First-principles data

Ni(cyclo[CCHCHCHCH])(CH2CHCH2) adsorbed on Ni-terminated δ-Ni2Si(100) (axes b < a < c)
functional: rev-vdW-DF2
q_Bader(ads): -0.67 e
work function change upon adsorption at one adsorbate per 1.05 nm²: -0.75 eV
highest unscaled harmonic adsorbate frequency ω_max: 3103 cm^-1

In-Ga-Zn oxide (amorphous, 2:1:2 metal atomic ratio), O atom (bonded to 2 In and 2 Zn; 3.64 Å from the defect) at an O vacancy (charge +2; the missing O was bonded to 2 In and 1 Zn; nearest metals In at 2.1 Å, In at 2.4 Å, Zn at 2.7 Å, Ga at 3.1 Å and Zn at 3.4 Å)
functional: LAK on r2SCAN geometries
remark: such values missed their lab check; a learned potential made the glass; the sign means little, as η is near 1
¹⁷O quadrupole coupling constant (C_Q): 2.62 MHz

monoclinic HfO2 (space group P21/c), interstitial B, in its lowest form at each charge
functional: HSE06
remark: not checked against measurements
CTL (+1/-1) referenced to the valence band edge, cell volume changed hydrostatically by -1.5%: 4.886 eV
CTL (+1/-1) referenced to the valence band edge, cell volume changed hydrostatically by +1.5%: 4.906 eV
Fermi level above E_V at which the stable charge state changes between +1 and -1, with -2% biaxial strain in the (001) plane: 5.036 eV
Fermi level above E_V at which the stable charge state changes between +1 and -1, with +2% biaxial strain in the (001) plane: 4.820 eV
ε(+1/-1) − E_VBM under [100] uniaxial stress at -1% strain: 4.880 eV
ε(+1/-1) − E_VBM under [100] uniaxial stress at +1% strain: 4.897 eV

am-InGaZnO₄, O atom (bonded to 1 In and 2 Ga; 2.68 Å from the defect) at an O vacancy (charge +2; the missing O was bonded to 1 In, 1 Ga and 1 Zn; nearest metals Ga at 2.3 Å, In at 2.5 Å, Zn at 2.7 Å, Ga at 2.7 Å and Ga at 3.2 Å)
functional: LAK on r2SCAN geometries
remark: such values missed their lab check; a learned potential made the glass
¹⁷O quadrupole coupling constant (C_Q): 5.90 MHz